[DFT (r2SCAN)] low-density amorphous structure of InGaZnO4 at 5.53 grams per cubic centimetre, In atom (bonded to 4 O and 1 H; to 4 O without the defect; 1.85 Å from the defect) at interstitial H (charge -1; as H on metal; nearest metals Zn at 1.7 Å, In at 1.9 Å, Ga at 3.1 Å, Ga at 3.4 Å and Zn at 3.4 Å) (remark: such values missed their lab check, which had only other elements; a learned potential made the glass; usually not the lowest form at this charge): indium-115 quadrupolar coupling C_Q = 134 MHz, EFG asymmetry parameter η = 0.54